Computed values

Task: estimate the transition-state theory on optB88-vdW//r2SCAN+rVV10 result for the reaction [C6H6N]* + MoO2Cl2 → Cl* + [C6H6N]MoO2Cl at a full inhibitor layer of aniline (bound by aniline + OH* → C6H6N* + H2O; 4.2 per nm²), less one molecule per cell, on amorphous HfO2 with 6.7 OH per nm² (1.19 nm² cell, gas at 10 Pa) (remark: not checked against measurements; from a constrained structure, not a true saddle; in the adsorbed product the ligand only bridges to the surface; one patch of a glass that a learned potential made; the constraint may raise the top; with estimated vibrations).
Answer: log10 of the net rate per site in s⁻¹, ignoring competing reactions (250 °C) -0.2, log10 of the net rate per site in s⁻¹, ignoring competing reactions (400 °C) -0.4 and log10 of the net rate per site in s⁻¹, ignoring competing reactions (550 °C) -0.5

Q: What does r2SCAN+rVV10 give for GaN in the NaCl (B1) structure containing 4.17% magnesium and 2.08% niobium on the metal sites (relaxed lattice parameters and positions (zero stress), one Ga<sub>45</sub>Mg<sub>2</sub>NbN<sub>48</sub> SQS, no configurational averaging)?
A: The effective coordination number of Ga is 6.0, the mean bond length of Ga is 2.106 Å, the effective coordination number of Nb is 6.0, the mean bond length of Nb is 2.097 Å, the effective coordination number of Mg is 6.0 and the mean bond length of Mg is 2.186 Å.

Task: estimate the transition-state theory on CCSD(T)//PBE0-D3(BJ) result for the gas-phase reaction Ti(NMe2)4 + HF → TiF(NMe2)3 + HNMe2 (remark: not checked against measurements; the reactants first form a complex; the barrier from the reactants' complex may be much higher).
Answer: log10 of the rate per molecule in s⁻¹ under 100 Pa of the co-reactant (200 °C) 6.2, log10 of the rate per molecule in s⁻¹ under 100 Pa of the co-reactant (300 °C) 5.6 and log10 of the rate per molecule in s⁻¹ under 100 Pa of the co-reactant (400 °C) 5.1

Task: estimate the CCSD(T)//PBE0-D3(BJ) result for the gas-phase reaction [Be(OEt)2]2 → 2 Be(OEt)2 (remark: not checked against measurements).
Answer: dissociation enthalpy at 298 K 244.3 kJ/mol